Calculated properties

| crystal | symmetry | case | functional | remark | result |
|---|---|---|---|---|---|
| hexagonal La2O3 | P-3m1 | Ge on La's site next to N on O's site, charge +1, spin 1/2, on the O site with 4 La at a mean 2.39 Å, about C1 symmetry, nucleus: N with 1 Ge at 1.83 Å and 4 La at 2.61 to 3.26 Å, part of the defect and with the most spin | r²SCAN on HSE06 geometries | this charge is never the stable one; in a test radical the isotropic part was over 25% off the all-electron value | isotropic hyperfine parameter A_iso of ¹⁴N 46.8 MHz; ¹⁴N anisotropic hyperfine constant b (A∥ = a + 2b) 35.7 MHz |
| m-zirconia | - | N(O)-N(O) pair, charge +1, spin 1/2, on the O site with 3 Zr at a mean 2.09 Å and the O site with 3 Zr at a mean 2.09 Å, about C1 symmetry, nucleus: N with 1 N at 1.35 Å and 2 Zr at 2.11 to 2.21 Å, part of the defect and with the most spin | DD-PBE0 on HSE06 geometries | - | isotropic hyperfine parameter A_iso of ¹⁴N 21.2 MHz; ¹⁴N anisotropic hyperfine constant b (A∥ = a + 2b) 28.6 MHz; ¹⁴N nuclear quadrupole coupling constant -4.11 MHz; spin density integrated over the atom's Voronoi cell 0.573 electrons |
| h-boron nitride | P6₃/mmc | Mg(B)-C(B) pair, at the measured lattice, charge -1, spin 1/2, about C1 symmetry, nucleus: N with 1 C at 1.41 Å and 2 B at 1.43 to 1.46 Å, 1.41 Å from the atom with the most spin | PBEsol on HSE06 geometries | this charge is never the stable one | isotropic hyperfine parameter A_iso of ¹⁴N -2.43 MHz; ¹⁴N anisotropic hyperfine constant b (A∥ = a + 2b) 0.63 MHz; ¹⁴N nuclear quadrupole coupling constant 1.75 MHz; spin density integrated over the atom's Voronoi cell 0.019 electrons |
| wurtzite AlN | P63mc | Zr on Al's site next to a vacancy of N, charge +1, spin 1/2, about Cs symmetry, nucleus: N with 4 Al at 1.90 to 1.96 Å and 1 Zr at 2.79 Å, 2.79 Å from the atom with the most spin | r²SCAN on HSE06 geometries | in a test radical the isotropic part was over 25% off the all-electron value | isotropic hyperfine parameter A_iso of ¹⁴N 19.7 MHz; ¹⁴N anisotropic hyperfine constant b (A∥ = a + 2b) 2.30 MHz |